Simulation summary

PET-OMat-S (machine-learned potential) run on AlCdRhIr (space group #216) finished: heat of formation = -0.4 eV/atom